PBE predicts that Be$_3$HgO$_4$ (I$\bar{4}$2m) has an electron effective mass of 0.30 electron masses.

PBE predicts that BiMoN$_3$ (P4mm) has a formation energy of 0.18 eV per atom.